With DFT (PBEsol), we obtain for LaNi₂Ge (space group Cmcm, orthorhombic) (-0.8% isotropic strain within the (001) plane) a calculated Eg of 0.00 eV.

Calculations on As₄Te₅ (space group P2₁/m, monoclinic) (external pressure of 2 GPa) with r2SCAN+D3(BJ) yield a calculated Eg of 0.50 eV.

Calculations on GaAl₄N₅ (space group I4̄, tetragonal) with DFT (PBEsol) yield a calculated Eg of 3.25 eV.

With hybrid DFT (HSE06), we obtain for Ag₂In₃Bi (space group Fmm2, orthorhombic) a calculated Eg of 0.00 eV.

With B3LYP, we obtain for Ni₂BrCl₃ (space group P1, triclinic) (P1 ordered phase, 36% dissimilar pairs) a calculated Eg of 2.55 eV.

Calculations on NiCuAl (space group Imma, orthorhombic) (external pressure of 3 GPa) with DFT (LDA) yield a calculated Eg of 0.00 eV.

Calculations on SnO₂ (space group Fd3̄m, cubic) with QSGW yield a calculated Eg of 5.09 eV. Measurements on SnO2 (tetragonal, P42/mnm) find a band gap of 3.54 eV (300 K).

With MVS, we obtain for TiCoNiAl (space group P4/nmm, tetragonal) a calculated Eg of 0.00 eV.